First-principles data

Crystal	Case	Functional	Remark	Core-level Ag 3d5/2 binding energy (from the Fermi level, calibrated to one measured line) [eV]	Core-level Ag 3d5/2 binding-energy shift (relative to the substrate's own line) [eV]
pristine silver (111) substrate	surface Ag atom (bonded to 9 Ag, and to Cl of the adsorbate; level with the adsorbate-free surface's top heavy atom; one of 3 alike) beside the adsorbed product of the step TiCl4 → TiCl3* + Cl*, coverage 0.87 per nm²	RPBE ΔSCF on r2SCAN+rVV10 geometries	its lab check passed, but had no case like this; the product may have lower forms	368.10	-0.21